First-principles data

the V_SiH complex close to the SiO2-on-polar-4H-SiC interface (depth 0.7 Å in the 4H-SiC, SiO2 on Si-face (0001), interface 1) was studied in HISS (remark: one site in one model; the defect moves or rebonds away from this site; includes a wider rearrangement of the stack; not checked against measurements), where its passivation reaction energy (negative if exothermic) exchanging atoms with H2 molecules (Fermi level at mid-gap of 4H-SiC) equals -0.66 eV.
a Si vacancy with added 3 H near the interface of pseudomorphic Si0.75Ge0.25 on Si(001) (3.4 Å into the Si0.75Ge0.25 from interface 1) was studied in HISS (remark: one site in one model; a nearby site is lower; a lower state of another sort isn't counted; not checked against measurements), where its passivation reaction energy (negative if exothermic) exchanging atoms with H2 molecules (Fermi level at mid-gap of Si0.75Ge0.25) equals -2.70 eV.